Calculated properties

With r2SCAN+rVV10, we obtain for C24H18Cl2N2PdS2 (space group P-1) a formation energy of -0.04 eV/atom. Calculations on YCmS3 (space group Cmcm) with DFT-r2SCAN yield an energy above hull of 13 meV/atom, a cohesive energy of 5.68 eV/atom, a density of 6.11 g/cm³, a net moment of 0.00 μB per formula unit and a formation energy with spin-orbit coupling of -2.312 eV/atom. Calculations on Ce2Ni3PtSi4 (space group P-4m2) with DFT-HSE06 yield a calculated band gap of 0.00 eV. Calculations on UPdAs2 (space group P4/nmm) with DFT-r2SCAN yield a band centre from the Fermi level (filled shells, As 4s) of -10.93 eV, an electrons per atom (filled shells, As 4p) of 3.3 and a band centre from the Fermi level (filled shells, As 4p) of -3.20 eV.